First-principles data

When InN:Sn (P63mc, [Sn] = 2.0×10²¹ cm⁻³, 6.25% of In sites) (regularly spaced neutral dopants, constrained to the pristine r2SCAN cell, no SO coupling) is calculated with r2SCAN (remark: the same calculation in HSE06 missed its lab check), the optical band gap widening of the undoped host with the same number of electrons in the rigid-band model is 2.332 eV, the optical effective mass for the same electron doping modeled by a rigid Fermi-level shift in the undoped host is 0.576 mₑ and the unscreened intraband plasma energy ħω_p of the dopant-free host with the Fermi level rigidly shifted to the same electron density is 2.19 eV.
We ran LAK on r2SCAN geometries on bulk InAs (F-43m) in which 3.12% of the indium sites are occupied by calcium (impurity density 5.6×10²⁰ cm⁻³) (neutral dopant repeated periodically, cell clamped at the dopant-free r2SCAN+rVV10 lattice, SO coupling ignored) (remark: the same calculation in HSE06 missed its lab check) and found that its increase in the optical gap ΔEg,opt is 0.415 eV, its optical m* for p-type carriers is 0.568 mₑ and its plasma energy Ep without background dielectric screening is 1.16 eV.
We ran r2SCAN on InN:Ge (P63mc, [Ge] = 2.0×10²¹ cm⁻³, 6.25% of In sites) (regularly spaced neutral dopants, constrained to the pristine r2SCAN cell, no SO coupling) (remark: the same calculation in HSE06 missed its lab check) and found that its optical band gap widening of the undoped host with the same number of electrons in the rigid-band model is 2.332 eV, its optical effective mass for the same electron doping modeled by a rigid Fermi-level shift in the undoped host is 0.576 mₑ and its unscreened intraband plasma energy ħω_p of the dopant-free host with the Fermi level rigidly shifted to the same electron density is 2.19 eV.
We ran r2SCAN on GaAs (F-43m) with Ca on 6.25% of the Ga sites (1.4×10²¹ cm⁻³) (periodic array of neutral dopants, at the undoped r2SCAN lattice, no spin-orbit coupling) (remark: the same calculation in HSE06 missed its lab check) and found that its shift of the absorption onset to higher energy on adding as many holes to the rigid bands of the undoped host is 0.641 eV, its hole optical mass from rigid-band filling of the pure host to the same carrier concentration is 0.435 mₑ and its unscreened plasma frequency ħω_p (rigid-band model of the undoped host, same hole density) is 2.09 eV.
We ran r2SCAN on Cd-doped GaAlAs2 (P-4m2, 3.12% of Ga sites substituted, 3.4×10²⁰ cm⁻³) (chemically ordered alloy, periodic neutral impurities, r2SCAN lattice of the undoped host, spin-orbit coupling neglected) (remark: the same calculation in HSE06 missed its lab check) and found that its increase in the optical gap ΔEg,opt is 0.120 eV, its optical m* for p-type carriers is 0.513 mₑ and its plasma energy Ep without background dielectric screening is 0.959 eV.
When ZnSe (F-43m) with As on 6.25% of the Se sites (1.4×10²¹ cm⁻³) (periodic array of neutral dopants, at the undoped r2SCAN lattice, no spin-orbit coupling) is calculated with LAK on r2SCAN geometries (remark: the same calculation in HSE06 missed its lab check), the increase in the optical gap ΔEg,opt is 0.185 eV.
When Ge:Be (Fd-3m, 3.12 at.% substitutional, N_Be = 1.4×10²¹ cm⁻³) (periodic charge-neutral doping, pristine r2SCAN lattice constants, SOC not included, using the L-valley conduction band edge) is calculated with r2SCAN (remark: the same calculation in HSE06 missed its lab check), the blue shift of the absorption edge of the undoped host at the same hole concentration in jellium is 1.296 eV, the optical mass m_opt with the acceptors replaced by host atoms and jellium at the same hole count is 0.363 mₑ and the unscreened plasma energy of the pristine host with as many holes and a uniform compensating background charge is 3.22 eV.
When ZnSe:P (F-43m, [P] = 1.4×10²¹ cm⁻³, 6.25% of the Se sublattice) (regularly spaced neutral dopants, constrained to the pristine r2SCAN cell, no SO coupling) is calculated with TASK on r2SCAN geometries (remark: the same calculation in HSE06 missed its lab check), the increase in the optical gap ΔEg,opt is 0.323 eV.
When InGaZnO4 (space group R3m) doped with 1.4×10²¹ cm⁻³ P on 11.1% of the Ga sites (host crystal with unmixed Ga and Zn layers at its undoped r2SCAN lattice constants, regularly spaced neutral dopants on sites with mirror symmetry only, without spin-orbit effects) is calculated with TASK on r2SCAN geometries (remark: the same calculation in HSE06 missed its lab check; another form is close in energy, and other methods may prefer it), the optical band gap widening of the undoped host with the same number of electrons in the rigid-band model is 1.798 eV, the optical effective mass for the same electron doping modeled by a rigid Fermi-level shift in the undoped host is 0.639 mₑ and the unscreened intraband plasma energy ħω_p of the dopant-free host with the Fermi level rigidly shifted to the same electron density is 2.43 eV.
We ran LAK on r2SCAN geometries on ZnTe (F-43m) with Cu on 6.25% of the Zn sites (1.1×10²¹ cm⁻³) (periodic array of neutral dopants, at the undoped r2SCAN+rVV10 lattice, no spin-orbit coupling) (remark: the same calculation in HSE06 missed its lab check) and found that its shift of the absorption onset to higher energy on adding as many holes to the rigid bands of the undoped host is 0.454 eV, its hole optical mass from rigid-band filling of the pure host to the same carrier concentration is 0.548 mₑ and its unscreened plasma frequency ħω_p (rigid-band model of the undoped host, same hole density) is 1.67 eV.
When cubic ZnS (F-43m) with Br/(Br+S) = 3.12% (8.0×10²⁰ cm⁻³) (regularly spaced neutral dopants, constrained to the pristine r2SCAN cell, no SO coupling) is calculated with LAK on r2SCAN geometries (remark: the same calculation in HSE06 missed its lab check; the sampled k-points may miss some valleys), the shift of the absorption edge to higher energy in the dopant-free host with the same number of extra electrons in jellium is 1.039 eV, the optical effective mass of the undoped host with the same number of electrons added in a jellium background is 0.462 mₑ and the bare plasma energy of the jellium-doped host at the same electron density is 1.54 eV.
When bulk GaAs (F-43m) in which 3.12% of the gallium sites are occupied by calcium (impurity density 6.9×10²⁰ cm⁻³) (regularly spaced neutral dopants, constrained to the pristine r2SCAN cell, no SO coupling) is calculated with HSE06 on r2SCAN geometries (remark: this method missed its lab check), the shift of the absorption onset to higher energy on adding as many holes to the rigid bands of the undoped host is 0.437 eV, the hole optical mass from rigid-band filling of the pure host to the same carrier concentration is 0.403 mₑ and the unscreened plasma frequency ħω_p (rigid-band model of the undoped host, same hole density) is 1.53 eV.
When molybdenum-doped In2O3 (Ia-3) containing 4.8×10²⁰ cm⁻³ of substitutional Mo_In (1.56% of that sublattice) (charge-neutral periodic doping, site bonded to 6 oxygen atoms, cell fixed to the undoped r2SCAN lattice, dopant site symmetry -3, no spin-orbit interaction) is calculated with LAK on r2SCAN geometries (remark: the same calculation in HSE06 missed its lab check; another form is close in energy, and other methods may prefer it; dopant states pin the Fermi level, so the carrier count is an estimate), the optical band gap widening of the undoped host with the same number of electrons in the rigid-band model is 0.401 eV, the optical effective mass for the same electron doping modeled by a rigid Fermi-level shift in the undoped host is 0.273 mₑ and the unscreened intraband plasma energy ħω_p of the dopant-free host with the Fermi level rigidly shifted to the same electron density is 0.836 eV.
We ran HSE06 on r2SCAN geometries on InSb (F-43m) with Cd on 6.25% of the In sites (9.0×10²⁰ cm⁻³) (periodic array of neutral dopants, at the undoped r2SCAN+rVV10 lattice, no spin-orbit coupling) (remark: this method missed its lab check) and found that its increase in the optical gap ΔEg,opt is 0.606 eV, its optical m* for p-type carriers is 0.392 mₑ and its plasma energy Ep without background dielectric screening is 1.78 eV.
We ran r2SCAN on Si-doped GaAlAs2 (P-4m2, 3.12% of Ga sites substituted, 3.4×10²⁰ cm⁻³) (chemically ordered alloy, periodic neutral impurities, r2SCAN lattice of the undoped host, spin-orbit coupling neglected) (remark: the same calculation in HSE06 missed its lab check; the sampled k-points may miss some valleys) and found that its shift of the absorption edge to higher energy in the dopant-free host with the same number of extra electrons in jellium is 0.309 eV, its optical effective mass of the undoped host with the same number of electrons added in a jellium background is 0.276 mₑ and its bare plasma energy of the jellium-doped host at the same electron density is 1.31 eV.
When InSb (F-43m) with Mg on 6.25% of the In sites (9.0×10²⁰ cm⁻³) (periodic array of neutral dopants, at the undoped r2SCAN+rVV10 lattice, no spin-orbit coupling) is calculated with TASK on r2SCAN geometries (remark: the same calculation in HSE06 missed its lab check), the shift of the absorption onset to higher energy on adding as many holes to the rigid bands of the undoped host is 0.624 eV, the hole optical mass from rigid-band filling of the pure host to the same carrier concentration is 0.387 mₑ and the unscreened plasma frequency ħω_p (rigid-band model of the undoped host, same hole density) is 1.79 eV.
When bulk CdTe (F-43m) in which 1.56% of the tellurium sites are occupied by iodine (impurity density 2.3×10²⁰ cm⁻³) (neutral dopant repeated periodically, cell clamped at the dopant-free r2SCAN+rVV10 lattice, SO coupling ignored) is calculated with LAK on r2SCAN geometries (remark: the same calculation in HSE06 missed its lab check), the optical band gap widening of the undoped host with the same number of electrons in the rigid-band model is 0.819 eV, the optical effective mass for the same electron doping modeled by a rigid Fermi-level shift in the undoped host is 0.276 mₑ and the unscreened intraband plasma energy ħω_p of the dopant-free host with the Fermi level rigidly shifted to the same electron density is 1.06 eV.
We ran LAK on r2SCAN geometries on the P-4m2 phase of GaAlAs2 in which tellurium substitutes for 6.25% of the arsenic atoms (1.4×10²¹ dopants per cm³) (chemically ordered alloy, periodic neutral impurities, r2SCAN lattice of the undoped host, spin-orbit coupling neglected) (remark: the same calculation in HSE06 missed its lab check; the sampled k-points may miss some valleys) and found that its shift of the absorption edge to higher energy in the dopant-free host with the same number of extra electrons in jellium is 0.366 eV, its optical effective mass of the undoped host with the same number of electrons added in a jellium background is 0.386 mₑ and its bare plasma energy of the jellium-doped host at the same electron density is 2.21 eV.
We ran HSE06 on r2SCAN geometries on wurtzite CdS (P63mc) with Ga on 6.25% of the Cd sites (1.2×10²¹ cm⁻³) (periodic array of neutral dopants, at the undoped r2SCAN+rVV10 lattice, no spin-orbit coupling) (remark: this method missed its lab check) and found that its optical band gap widening of the undoped host with the same number of electrons in the rigid-band model is 1.634 eV, its optical effective mass for the same electron doping modeled by a rigid Fermi-level shift in the undoped host is 0.481 mₑ and its unscreened intraband plasma energy ħω_p of the dopant-free host with the Fermi level rigidly shifted to the same electron density is 1.89 eV.
When hexagonal InN (P63mc) in which Te substitutes for 1.39% of the N (dopant concentration 4.5×10²⁰ cm⁻³) (regularly spaced neutral dopants, constrained to the pristine r2SCAN cell, no SO coupling) is calculated with r2SCAN (remark: the same calculation in HSE06 missed its lab check), the shift of the absorption edge to higher energy in the dopant-free host with the same number of extra electrons in jellium is 1.351 eV, the optical effective mass of the undoped host with the same number of electrons added in a jellium background is 0.334 mₑ and the bare plasma energy of the jellium-doped host at the same electron density is 1.36 eV.
When InN (P63mc) with Se on 2.78% of the N sites (8.9×10²⁰ cm⁻³) (periodic array of neutral dopants, at the undoped r2SCAN lattice, no spin-orbit coupling) is calculated with TASK on r2SCAN geometries (remark: the same calculation in HSE06 missed its lab check), the optical band gap widening of the undoped host with the same number of electrons in the rigid-band model is 1.693 eV, the optical effective mass for the same electron doping modeled by a rigid Fermi-level shift in the undoped host is 0.390 mₑ and the unscreened intraband plasma energy ħω_p of the dopant-free host with the Fermi level rigidly shifted to the same electron density is 1.77 eV.
When β-Ga2O3:Ce (C2/m, [Ce] = 6.3×10²⁰ cm⁻³, on 1.67% of Ga sites) (r2SCAN cell dimensions of the dopant-free crystal, periodic neutral dopants on 6-coordinate sites with O ligands, spin-orbit effects excluded) is calculated with r2SCAN (remark: the same calculation in HSE06 missed its lab check; dopant states pin the Fermi level, so the carrier count is an estimate), the optical band gap widening of the undoped host with the same number of electrons in the rigid-band model is 0.404 eV, the optical effective mass for the same electron doping modeled by a rigid Fermi-level shift in the undoped host is 0.318 mₑ and the unscreened intraband plasma energy ħω_p of the dopant-free host with the Fermi level rigidly shifted to the same electron density is 0.878 eV.
We ran LAK on r2SCAN geometries on Be-doped GaAlAs2 (P-4m2, 6.25% of Al sites substituted, 6.8×10²⁰ cm⁻³) (chemically ordered alloy, periodic neutral impurities, r2SCAN lattice of the undoped host, spin-orbit coupling neglected) (remark: the same calculation in HSE06 missed its lab check) and found that its shift of the absorption onset to higher energy on adding as many holes to the rigid bands of the undoped host is 0.220 eV, its hole optical mass from rigid-band filling of the pure host to the same carrier concentration is 0.498 mₑ and its unscreened plasma frequency ħω_p (rigid-band model of the undoped host, same hole density) is 1.38 eV.
When CdTe (F-43m) with Al on 3.12% of the Cd sites (4.5×10²⁰ cm⁻³) (periodic array of neutral dopants, at the undoped r2SCAN+rVV10 lattice, no spin-orbit coupling) is calculated with TASK on r2SCAN geometries (remark: the same calculation in HSE06 missed its lab check; the sampled k-points may miss some valleys), the shift of the absorption edge to higher energy in the dopant-free host with the same number of extra electrons in jellium is 0.965 eV, the optical effective mass of the undoped host with the same number of electrons added in a jellium background is 0.394 mₑ and the bare plasma energy of the jellium-doped host at the same electron density is 1.26 eV.